Computed values

Compound  Symmetry  Case  Theory  Remark  Result  measured
Ni7Rh8Al  P-42m  -  DFT (r2SCAN)  -  volumetric mass density 10.47 g/cm^3; energy above the convex hull of competing phases 55 meV atom⁻¹; atomization energy per atom 5.07 eV/atom; density of states at the Fermi energy 1.22 per eV per atom  -
BiCdS2Br  C2/m  -  hybrid DFT (HSE06)  -  calculated minimum direct band gap 2.58 eV  -
MnNb2S4  Cc  -  r2SCAN+rVV10  -  spin polarisation of the current along its most favourable direction 0.0 %; largest altermagnetic band splitting 0.00 eV; avg. altermagnetic splitting ΔE_avg 0.000 eV; energy of the lowest non-altermagnetic order relative to the lowest altermagnetic order -0.7 meV per magnetic atom  -
SbAsTeS  P2_1/m  -  r2SCAN+rVV10  -  calculated monolayer E_g,dir − E_g 0.02 eV; ionisation energy of a free-standing layer 4.96 eV; vacuum potential step across an isolated monolayer 0.00 eV; calculated bandgap difference ΔE_g (isolated layer minus bulk crystal) 0.45 eV; areal magnetization of an isolated monolayer 0 μB per nm²  -
PdCrO4  Cmcm  -  r2SCAN+rVV10  -  E_f -1.28 eV/atom  -
FeB  Pm-3m  -  DFT-PBE  -  volumetric mass density 7.22 g/cm^3; energy above the convex hull of competing phases 284 meV atom⁻¹; atomization energy per atom 5.68 eV/atom; density of states at the Fermi energy 0.86 per eV per atom  FeB (orthorhombic, Pnma): density 6.73 g/cm³ (theoretical density)
K2GdCuMo2O10  P-1  -  hybrid DFT (HSE06)  -  calculated minimum direct band gap 3.36 eV; volumetric mass density 4.33 g/cm^3  -
GeAs  C2  -  r2SCAN+D4  -  volumetric mass density 5.28 g/cm^3; energy above the convex hull of competing phases 117 meV atom⁻¹; density of states at the Fermi energy 0.27 per eV per atom  GeAs (tetragonal high-pressure phase (distorted NaCl), quenched, I4mm): density 6.1 g/cm³ (X-ray density)
NaTmF4  Cmcm  -  hybrid DFT (HSE06)  4f levels left out  calculated minimum direct band gap 9.40 eV  -
AgZn2InS4  I-4  -  r2SCAN+rVV10  -  volumetric mass density 4.63 g/cm^3; energy above the convex hull of competing phases 11 meV atom⁻¹; atomization energy per atom 3.44 eV/atom  -
Sn3Ge5O12  R3  -  DFT (r2SCAN)  -  mean atomic volume 15.0 Å³ per atom  -
cryolite-type Na3NiF6  -  -  r2SCAN+U  -  volumetric mass density 3.38 g/cm^3; energy above the convex hull of competing phases -5 meV atom⁻¹  -
BaSiB2O6  P2_1/c  -  DD-r2SCANH with spin-orbit coupling  -  difference between the lowest direct and fundamental band gaps (E_dir − E_g) in DD-r2SCANH 0.01 eV  -
AcTeBr  P4/nmm  -  hybrid DFT (HSE06)  -  calculated band gap E_g 1.46 eV  -
K3Na2Mn2I9  R3  -  DFT (r2SCAN)  -  magnetic moment 0.62 μB/atom  -
Li8Fe3Pd9  Pmmm  -  DFT (r2SCAN)  -  mean atomic volume 13.4 Å³ per atom  -
RbPaSe3  Pnma  -  r2SCAN+rVV10  -  calculated band gap E_g 1.49 eV  -
BaLu2PtO5  P4/mbm  -  DFT (r2SCAN)  -  volumetric mass density 10.44 g/cm^3; energy above the convex hull of competing phases 47 meV atom⁻¹; atomization energy per atom 6.31 eV/atom  -
PdInSn  F-43m  -  DFT (r2SCAN)  -  bulk elastic modulus 90 GPa  -
LaRh2B2C  I4/mmm  -  DFT (r2SCAN)  -  E_f -0.67 eV/atom  -
Rb2MnS2  P4_2/mcm  -  DFT (r2SCAN)  -  E_f -1.27 eV/atom  -
ScTi2CuB5  Cmcm  -  DFT (r2SCAN)  -  volumetric mass density 4.88 g/cm^3; energy above the convex hull of competing phases 23 meV atom⁻¹; atomization energy per atom 6.27 eV/atom; density of states at the Fermi energy 0.16 per eV per atom  -
CsVCl3  P6_3/mmc  u: 5.2, double counting: following, kelvin: 600  PBEsol+DMFT at 600 K with U = 5.2 eV  -  relative DMFT spectral weight of the magnetic ions at the poorer gap edge (taken as 0 for no gap or a gap set by a wide band) 86 %  -
MnFe2SiN4  C2  -  DFT (r2SCAN)  -  E_f -0.57 eV/atom  -